Computed values

PaIr₃(100)/Co₂B(101); r²SCAN+rVV10; ideal work of separation: 4.73 J/m2; minimum distance across the interface d_min: 2.17 angstrom; Φ(PaIr₃) − Φ(Co₂B): 0.65 eV
Ti₃AlC(110)/HfMo₂(110); r²SCAN+rVV10; ideal work of separation: 5.22 J/m2; minimum distance across the interface d_min: 2.61 angstrom; Φ(Ti₃AlC) − Φ(HfMo₂): -0.51 eV
Rh(001) on SrF2(111) (fluorite structure); r²SCAN+rVV10 (remark: this method failed a lab check: a work of adhesion's change between two substrates); ideal work of separation: 0.64 J/m2; W_adh (upper limit 2 × metal surface energy): 0.64 J/m2; contact angle θ: 142 deg
Pnma Sb2S3(100) on I-42m Cu2ZnGeS4(001); r²SCAN+rVV10; ideal work of separation: 0.38 J/m2; minimum distance across the interface d_min: 2.23 angstrom; interface dipole (ID): -0.49 eV
Zr₃O(0001)/CoSi₂(111); r²SCAN+rVV10; ideal work of separation: 4.07 J/m2; minimum distance across the interface d_min: 2.51 angstrom; Φ(Zr₃O) − Φ(CoSi₂): -0.86 eV
Fd-3m Si(110) on P42/mnm MgF2(110); r²SCAN+rVV10; ideal work of separation: 0.75 J/m2; minimum distance across the interface d_min: 1.81 angstrom; interface dipole (ID): 0.50 eV
NiAl(110) in contact with Al-ended LiAlO₂(101) (γ-LiAlO2 structure); r²SCAN+rVV10 (remark: this method failed a lab check: a work of adhesion's change between two substrates); ideal work of separation: 1.40 J/m2; W_adh (upper limit 2 × metal surface energy): 1.40 J/m2; contact angle θ: 107 deg
RbHoSe₂(0001)/WSe₂(0001); r²SCAN+rVV10; ideal work of separation: 0.21 J/m2; minimum distance across the interface d_min: 3.46 angstrom; interface dipole (ID): -1.78 eV
GeSb₂Te₄(0001)/MgB₄(100); r²SCAN+rVV10; ideal work of separation: 0.46 J/m2; minimum distance across the interface d_min: 2.94 angstrom
Rb₂CaH₄(001)/Sc₂O₃(100); r²SCAN+rVV10; ideal work of separation: 1.13 J/m2; minimum distance across the interface d_min: 2.02 angstrom; interface dipole (ID): -0.32 eV
Ti₃AlN(111)/HfSe₂(0001); r²SCAN+rVV10 (remark: this method failed a lab check: work of separation); ideal work of separation: 1.47 J/m2
Ir(001) in contact with TaN-ended TaN(10−11) (tungsten carbide structure); r²SCAN+rVV10 (remark: this method failed its lab check); ideal work of separation: 4.94 J/m2; W_adh (upper limit 2 × metal surface energy): 4.94 J/m2; contact angle θ: 67 deg
ZrSi₂(021)/V₃B₂(201); r²SCAN+rVV10; ideal work of separation: 3.59 J/m2; minimum distance across the interface d_min: 2.00 angstrom; Φ(ZrSi₂) − Φ(V₃B₂): 0.32 eV
Ag₂ZnSnS₄(001)/PdSe(001); r²SCAN+rVV10; ideal work of separation: 1.19 J/m2; minimum distance across the interface d_min: 2.35 angstrom; interface dipole (ID): -0.81 eV
Sn(100) in contact with Ga-ended Ti₂GaC(0001) (211 MAX structure); r²SCAN+rVV10; ideal work of separation: 1.46 J/m2; W_adh (upper limit 2 × metal surface energy): 1.19 J/m2; contact angle θ: 0 deg; interfacial distance: 2.42 angstrom
Pm-3m ScPt3(110) on F-43m AgI(110); r²SCAN+rVV10 (remark: this method failed a lab check: work of separation); ideal work of separation: 1.63 J/m2